HSE06 on r2SCAN geometries run on reduced-density amorphous InGaZnO4 (ρ = 4.75 g cm⁻³), H atom (of a hydroxyl; nearest O at 1.009 and 1.58 Å; its O has Ga at 1.85 Å (which has 4 O), In at 2.40 Å (5 O), In at 2.46 Å (5 O)) at interstitial H (charge -1; as a hydroxyl; nearest metals Ga at 2.4 Å, Zn at 2.5 Å, In at 2.5 Å, Zn at 3.0 Å and In at 3.0 Å) (remark: such values missed their lab check, which had only other elements; a learned potential made the glass; it may ionize in a larger cell; metals trap two of the electrons, and in HSE06 such forms are almost never as stable as charge +1) finished: ²H quadrupole coupling constant C_Q = 0.170 MHz, asymmetry parameter η of the electric field gradient tensor = 0.07
HSE06 on r2SCAN geometries run on non-crystalline In–Ga–Zn oxide with [In]:[Ga]:[Zn] = 2:1:1, H atom (of a hydroxyl; nearest O at 1.006 and 1.60 Å; its O has Zn at 1.97 Å (which has 4 O), Zn at 2.02 Å (4 O), In at 2.24 Å (6 O)) at interstitial H (charge +1; as a hydroxyl; nearest metals Zn at 2.2 Å, Ga at 2.4 Å, Zn at 2.4 Å, In at 2.6 Å and In at 2.8 Å) (remark: such values missed their lab check, which had only other elements; a learned potential made the glass) finished: ²H quadrupole coupling constant C_Q = 0.173 MHz, asymmetry parameter η of the electric field gradient tensor = 0.07
r2SCAN meta-GGA run on amorphous In-Ga-Zn oxide (In:Ga:Zn = 4:2:3), H atom (of a hydroxyl; nearest O at 0.971 and 2.55 Å; its O has In at 2.22 Å (which has 6 O), In at 2.29 Å (6 O), In at 2.36 Å (7 O)) at interstitial H (charge +1; as a hydroxyl; nearest metals In at 2.7 Å, Ga at 2.7 Å, In at 2.8 Å, In at 2.8 Å and Ga at 3.2 Å) (remark: such values missed their lab check, which had only other elements; a learned potential made the glass) finished: ²H quadrupole coupling constant C_Q = 0.287 MHz, asymmetry parameter η of the electric field gradient tensor = 0.03
HSE06 on r2SCAN geometries run on amorphous In-Ga oxide (In:Ga = 1:5), H atom (neighbours Ga at 1.62 Å (which has 4 O); nearest O at 2.63 and 2.84 Å) at an O vacancy holding one H (charge +1; as H on metal; the missing O was bonded to 1 In and 2 Ga; nearest metals Ga at 1.8 Å, In at 2.2 Å, Ga at 2.3 Å, Ga at 3.4 Å and Ga at 3.7 Å) (remark: such values missed their lab check, which had only other elements; a learned potential made the glass) finished: ²H quadrupole coupling constant C_Q = 0.064 MHz, asymmetry parameter η of the electric field gradient tensor = 0.14
r2SCAN meta-GGA run on non-crystalline In–Ga–Zn oxide with [In]:[Ga]:[Zn] = 1:3:2, H atom (of a hydroxyl; nearest O at 0.975 and 2.18 Å; its O has Ga at 1.91 Å (which has 4 O), Zn at 2.02 Å (4 O), In at 2.53 Å (5 O)) at interstitial H (charge +1; as a hydroxyl; nearest metals Ga at 2.4 Å, Zn at 2.5 Å, Ga at 2.9 Å, In at 3.0 Å and In at 3.0 Å) (remark: such values missed their lab check, which had only other elements; a learned potential made the glass) finished: ²H quadrupole coupling constant C_Q = 0.266 MHz, asymmetry parameter η of the electric field gradient tensor = 0.07
HSE06 on r2SCAN geometries run on amorphous form of In2O3, H atom (neighbours In at 1.76 Å (which has 4 O); nearest O at 2.83 and 2.96 Å) at an O vacancy holding one H (charge -1; as H on metal; the missing O was bonded to 3 In; nearest metals In at 2.1 Å, In at 2.4 Å, In at 2.5 Å, In at 3.2 Å and In at 3.6 Å) (remark: such values missed their lab check, which had only other elements; a learned potential made the glass; it may ionize in a larger cell; metals trap two of the electrons, and in HSE06 such forms are almost never as stable as charge +1; includes a lasting rearrangement of the glass) finished: ²H quadrupole coupling constant C_Q = 0.058 MHz, asymmetry parameter η of the electric field gradient tensor = 0.06
LAK on r2SCAN geometries run on amorphous gallium-zinc oxide (1:1 Ga:Zn), H atom (neighbours Zn at 1.56 Å (which has 3 O); nearest O at 2.53 and 2.73 Å) at an O vacancy holding two H (charge 0; as two H on metals; the missing O was bonded to 2 Ga and 2 Zn; nearest metals Ga at 1.9 Å, Zn at 2.3 Å, Zn at 2.7 Å, Zn at 3.0 Å and Ga at 3.0 Å) (remark: such values missed their lab check, which had only other elements; a learned potential made the glass) finished: ²H quadrupole coupling constant C_Q = 0.072 MHz, asymmetry parameter η of the electric field gradient tensor = 0.04